DFT results

r²SCAN predicts that the (100) surface of strontium gallium oxide SrGa₂O₄ (Ama2) (outermost layer GaO, subsurface O, from the bulk band edges) has an ionization potential of 8.23 eV.
r²SCAN predicts that the (111) surface of full-Heusler Co₂VSi (outermost layer V, subsurface Co) has a work function Φ of 4.15 eV.
r²SCAN predicts that Al on Ga's site next to a vacancy of Zn in InGaZnO4 (P2/m) (an ordered alloy) (remark: the host may rearrange around Al_Ga–v_Zn(0); Al_Ga–v_Zn can rearrange into a lower defect) has a metastable ε(0/1-) − E_v of 0.10 eV.
r2SCAN+U predicts that the (11-20) surface of Sr6Ni5O15 (R32) (ending in 3 Sr over 3 O, from the bulk band edges) has an ionization potential of 3.92 eV.
r2SCAN+rVV10 with HSE06 band edges gives Te vacancy in Cs2Te3 (Cmc21) (site 8b at 0.25 0.33 0.85) an unpaired-spin count for q = +2 of 0.00, an unpaired-spin count for q = +1 of 1 and an unpaired-spin count for q = 0 of 0.00.
r²SCAN predicts that the (100) surface of IrGa3 (P42/mnm) (ending in 2 Ga over Ir, from the bulk band edges) has an electron affinity of 4.13 eV.
r2SCAN+rVV10 with HSE06 band edges predicts that I substituting for Te in ScSiTe₃ (P3̄1m) (at the allowed chemical potentials that minimize its formation energy) has a formation energy at the VBM for charge state +1 of 0.24 eV and a formation energy at the VBM for charge state 0 of 1.43 eV.
r2SCAN+rVV10 with HSE06 band edges gives Co substituting for Mg in ordered Mg₀.₅Cd₀.₅Te₀.₅Se₀.₅ (R3m) (at the allowed chemical potentials that minimize its formation energy) a formation energy with the Fermi level at midgap of 0.45 eV.
r2SCAN with HSE06 band edges predicts that a Bi vacancy in half-Heusler YPdBi (at the allowed chemical potentials that minimize its formation energy) has a formation energy with the Fermi level at midgap of 2.96 eV.
HSE gives antisite Ca on the In sublattice in calcium indium arsenide Ca₃In₂As₄ (Pnnm) an ε(0/1-) − E_v of 0.01 eV and an E_c − ε(0/1-) of 0.86 eV.
HSE predicts that substitutional Ge next to substitutional Al in c-Si has a total spin moment for q = -1 of 0 μB.
r2SCAN with HSE06 band edges predicts that interstitial Sr in Sr4CaO5 (I4/m) (remark: further charges may be stable) has an ε(2+/0) − E_v of 4.71 eV and an E_c − ε(2+/0) of 0.18 eV.
r2SCAN+rVV10 with HSE06 band edges gives an interstitial H atom in cesium niobium bromide CsNb₄Br₁₁ (Pmma) an ε(1+/0) − E_v of 0.18 eV and an E_c − ε(1+/0) of 0.92 eV.
r2SCAN+rVV10 with HSE06 band edges gives a Si vacancy in SiSe₂ (I4̄2d) (remark: further charges may be stable) an unpaired-spin count for q = 0 of 0.00, an unpaired-spin count for q = -1 of 1, an unpaired-spin count for q = -2 of 0.00, an unpaired-spin count for q = -3 of 1 and an unpaired-spin count for q = -4 of 0.00.
r2SCAN with HSE06 band edges predicts that O vacancy in Sc11Nb3O24 (P1) (site 1a at 0.47 0.15 0.01) (remark: further charges may be stable) has a full width at half maximum of the emission band at 300 K for hole capture at charge +1 of 0.66 eV.
r²SCAN gives a dilute Mo solute in WRu7 (P-6m2) (remark: it replaces W) an E_sol at the solubility limit of -0.01 eV and a volume change ΔV of -0.4 Å³ per solute atom.
HSE gives Ge vacancy in clinopyroxene MgGeO3 (C2/c) (remark: further charges may be stable) an ε(2+/1+) − E_v of 0.95 eV, an E_c − ε(2+/1+) of 3.64 eV, an ε(1+/0) − E_v of 1.23 eV, an E_c − ε(1+/0) of 3.36 eV, an ε(0/1-) − E_v of 2.49 eV and an E_c − ε(0/1-) of 2.10 eV.
r²SCAN gives the (110) surface of Na3VOS3 (Cmc21) (ending in NaS over Na) an energy of filled surface states above the top of the valence band of 0.21 eV and a scalar surface stress ½ Tr f (positive if tensile) of 0.1 N/m.
HSE predicts that the (001) surface of C₈H₄N₄O₂Pb (C222₁) (outermost layer 2 H, subsurface O, from the bulk band edges) has an electron affinity of 2.44 eV.
DD-RSH-CAM predicts that Nd on Cu's site in I-Cu2WS4 (I-42m) (remark: further charges may be stable; 4f levels left out) has an ε(2+/1+) − E_v of 1.31 eV, an E_c − ε(2+/1+) of 1.50 eV, an ε(1+/0) − E_v of 2.24 eV and an E_c − ε(1+/0) of 0.57 eV.
r²SCAN predicts that the (100) surface of Sr-Mg-Pd compound SrMgPd (Pnma) (outermost layer Sr, subsurface Mg) has a work function Φ of 2.46 eV.
r²SCAN gives the (100) surface of skutterudite IrP3 (Im-3) (ending in half a plane of P over P and Ir) a Δz of surface P (positive away from the slab center) of -0.60 angstrom.
r²SCAN gives a neutral Ba vacancy in α-BaAlF₅ (Ba-rich) a formation enthalpy of 15.31 eV.
r2SCAN+rVV10 with HSE06 band edges predicts that Zn on Cu's site in Cu2MgSnTe4 (I-4) (site 2a at 0 0 0) has an ε(1+/0) − E_v of 0.69 eV and an E_c − ε(1+/0) of 0.02 eV.
r2SCAN+rVV10 with HSE06 band edges predicts that Sm on Cu's site in Cu2BeSiTe4 (I-42m) (remark: further charges may be stable) has a no-phonon line energy for electron trapping by the defect in charge state +1 of 0.50 eV, a Franck–Condon relaxation energy on electron trapping by the +1 charge state of 0.24 eV, an average phonon energy for electron capture in charge state +1 of 19 meV and a classical nonradiative multiphonon (NMP) barrier for electron capture in charge state +1 of 0.07 eV.
r²SCAN predicts that the (100) surface of ordered Sr₀.₅Ca₀.₅TiO₃ (Pmc2₁) (outermost layer SrO, subsurface O, from the bulk band edges) has an ionization potential of 3.70 eV.
r²SCAN predicts that the (001) surface of Sr-Co-Sn compound SrCo₂Sn₈ (Cccm) (outermost layer half a layer of Sr₂Sn₂, subsurface Sn) has a scalar surface stress ½ Tr f (positive if tensile) of 0.7 N/m.
r²SCAN predicts that the (001) surface of CuZnV2O7 (C2) (ending in Cu over O, from the bulk band edges) has an ionization potential of 7.08 eV.
r²SCAN gives the (010) surface of Cu₂CdSiSe₄ (Pmn2₁) (outermost layer 2 Se, subsurface 2 Cu) a specific surface energy of 0.19 J m⁻².
r2SCAN with HSE06 band edges gives Zr substituting for Pr in Pr₂O₂Te (I4/mmm) (at the allowed chemical potentials that minimize its formation energy) (remark: further charges may be stable) a formation energy with the Fermi level at midgap of 0.13 eV.
r²SCAN gives the (001) surface of CaPd2As2 (I4/mmm) (ending in half a plane of Ca over As) a Δz of surface Ca (positive away from the slab center) of -0.45 angstrom.
r²SCAN gives the (011) surface of KSb₂(PO₄)(SO₄)₂ (P1̄) (outermost layer K, subsurface O) a specific surface energy of 0.17 J m⁻².